DFT results

| compound | symmetry | system | method | remark | result |
|---|---|---|---|---|---|
| gaseous WCp(NO) | - | name: (cyclopentadienyl)(nitrosyl)tungsten | B2GP-PLYP-D3(BJ)//ωB97X-D3(BJ) | not checked against measurements; a ground state's spin is unsure | first vertical ionization energy 6.75 eV; adiabatic ionization potential 6.60 eV |
| (110)-oriented Mo with a (2×1) superstructure of O in threefold hollows (one O per two surface Mo atoms) | - | reaction H2 → H* + H* (on the surface's metal atoms), 10 Pa gas pressure, 1.12 nm² cell | transition-state theory on rev-vdW-DF2//r2SCAN+rVV10 | r2SCAN+rVV10 missed its lab check on barriers; assumes that the H is carried off | lg(r_net / s⁻¹) per site, competing pathways excluded, T = 150 °C 2.7; lg(r_net / s⁻¹) per site, competing pathways excluded, T = 250 °C 2.7; lg(r_net / s⁻¹) per site, competing pathways excluded, T = 350 °C 2.7; lg(r_net / s⁻¹) per site, competing pathways excluded, T = 450 °C 2.7 |
| bixbyite In2O3 | Ia-3 | K dopant on an In site, In site with S6 symmetry, charge state -2, free-carrier scattering neglected | HSE06 (partly with r2SCAN force constants) + T-matrix and Boltzmann transport | the same calculation in r2SCAN missed its lab check on dopants that give free carriers; the defect's scattering is probably a little low | critical defect concentration for a 10% drop in κL at 300 K 9.3e+19 cm^-3 |
| amorphous SiO2 with 4.1 OH per nm² | - | tricarbonyl(cycloheptatriene)molybdenum adsorbed, 1.45 nm² cell | transition-state theory on optB88-vdW//r2SCAN+rVV10 | not checked against measurements; one patch of a glass that a learned potential made; the slab has a lower form | molecular desorption activation energy from the local Arrhenius slope at 250 °C 1.28 eV; log10 of the molecular desorption rate constant in s⁻¹ at 150 °C 4.0; log10 of the molecular desorption rate constant in s⁻¹ at 250 °C 6.9; log10 of the molecular desorption rate constant in s⁻¹ at 350 °C 8.8; log10 of the molecular desorption rate constant in s⁻¹ at 450 °C 10.2 |
| the reaction CCN* → CN* + C* on Ni/Si-terminated NiSi(111) | - | - | rev-vdW-DF2 | - | transition-state C–C bond length for the bond being broken 2.38 Å; absolute value of the transition-state imaginary frequency, frozen slab 130 cm⁻¹; transition-state net Bader charge of the adsorbate -2.94 e; change in forward activation energy on including zero-point energy -0.08 eV |
| interstitial H near the interface of Si4O5N2 on Si(001) | - | 0.4 Å into the Si from interface 2, bonded to 1 Si at charge +1, bonded to 1 Si at charge -1 | hybrid DFT (HSE06) | one site in one model | integrated spin density in charge state -1 0.00 Bohr magnetons; length of the shortest bond formed by the H atom, with Si, charge state -1 1.567 Å; q_IAO(H), charge state -1 -0.19 e |
| gas-phase dissociative ionization e⁻ + MoCl2(NCMe) → MoCl2⁺ + MeCN + 2 e⁻ | - | NCMe: acetonitrile | B2GP-PLYP-D3(BJ)//ωB97X-D3(BJ) | not checked against measurements | 0 K thermochemical limit for the reaction 10.42 eV |
| Ta | Im-3m | Be on Ta's site | DFT (r2SCAN) | - | ΔV_rel, 216-site supercell -6.9 Å³; shortest defect–Ta distance 2.81 Å; Bader net charge of the beryllium atom forming the defect 0.07 e |
| fluorine-passivated wurtzite ZnO(10-10) with 11.9 fluorine atoms per nm² | - | ligand transfer F* + SiCl3(CH3) → Cl* + SiFCl2(CH3), which hands Cl to a top Zn atom (originally bonded to 4 F and 1 O), 1.34 nm² supercell | ωB97M-V//r2SCAN+rVV10 | not checked against measurements; the surface is metastable, as it has a lower form | adsorption energy of the reactant in the initial state, negative when bound -0.60 eV; reaction energy from the separated reactants to the separated products -1.03 eV; reaction energy with products still adsorbed, relative to the separated reactants -1.03 eV; reaction energy of the product desorption step 0.00 eV |
| CrB-type MoB | - | (110) surface orientation, [001] transport direction, no grain boundaries, purely diffuse surface scattering | r2SCAN + a Boltzmann size-effect model | not checked against measurements; its bulk resistivity comes from a calculation that missed its lab check | thin-film resistivity at 295 K and 5 nm thickness 16.2 μΩ-cm; thin-film resistivity at 295 K and 10 nm thickness 13.1 μΩ-cm; thin-film resistivity at 295 K and 20 nm thickness 11.5 μΩ-cm |
| bare TiN(100) surface | - | reaction [C4H9S]* + WF6 → F* + [C4H9S]WF5 at a full inhibitor layer of butanethiol (bound by BuSH → C4H9S* + ½ H2; 5.6 per nm²), less one molecule per cell,, surface cell area 1.78 nm² | optB88-vdW//r2SCAN+rVV10 | not checked against measurements; other bonds change too; the reference layer relaxed to a lower form | reaction energy from the separated reactants to the separated products 0.52 eV |
| reaction 3/2 TiSi(s) + SiH3Cl(g) → 5/4 TiSi2(s) + 1/4 TiCl4(g) + 3/2 H2(g) | - | - | optB88-vdW//rev-vdW-DF2 | this method missed its lab check, putting depositions too far uphill | electronic contribution to the reaction energy -0.21 eV; Gibbs free energy change at 200 °C for gaseous reactants and products each at 1 bar -0.60 eV; Gibbs free energy change at 300 °C for gaseous reactants and products each at 1 bar -0.66 eV; Gibbs free energy change at 400 °C for gaseous reactants and products each at 1 bar -0.74 eV |
| reaction WF2* + H* → WF* + HF* on Si-terminated tetragonal WSi2(112) | - | - | rev-vdW-DF2 | this method missed its lab check; the saddle is only one stage's, and another may be higher; DFT didn't follow the whole path | reaction barrier referenced to the separately adsorbed reactants 1.23 eV |
| pair of neutral Ti and Xe atoms in vacuum | - | lowest-lying state found, measured from the free-atom dissociation limit | scalar-relativistic r2SCAN | not checked against measurements | V(r = 0.6 Å) 1086.0 eV; V(r = 0.7 Å) 644.4 eV; V(r = 0.8 Å) 411.2 eV; V(r = 0.9 Å) 275.0 eV |
| anatase-phase TiO2 in which zirconium replaces 6 of the titanium atoms in 8 formula units | - | single quasi-random supercell, zero stress | DFT (PBEsol) | the same calculation in r2SCAN+rVV10 missed its lab check; these methods wrongly put other TiO2 phases below rutile | E − E_rutile -67.2 meV per formula unit |
| Si(001)/Si2N2O system | - | Si dangling bond (backed by three Si, a centre of the Pb family) near the interface, 0.8 Å into the Si from interface 1, total charge +1, reaction: among the atoms of Si-H + H in a bond of the channel, a step that breaks Si-H and forms Si-Si and H-H | HISS | one path at one site in one model; a more direct path may be much lower; the H2 is bound to the site; the same calculation in HSE06 missed its lab check | E(TS) w.r.t. isolated neutral DB + gas-phase H2 + hole at E_VBM(Si) 0.59 eV |